| compound | symmetry | system | method | remark | highest optical phonon frequency at Γ [cm⁻¹] |
|---|---|---|---|---|---|
| cubic AgNi | Pm3̄m | - | PET-OMat-S (machine-learned potential) | without LO-TO splitting | 210 |
| hexagonal SrCu₂ | P6/mmm | - | hybrid DFT (HSE06) | without LO-TO splitting | 168 |
| trigonal CaAg₂Se₂ | P3̄m1 | - | DFT (r2SCAN) | without LO-TO splitting | 191 |
| trigonal LiInTe₂ | P3̄m1 | +1.5% uniaxial deformation along [112̄0] | PET-OMat-S (machine-learned potential) | without LO-TO splitting | 217 |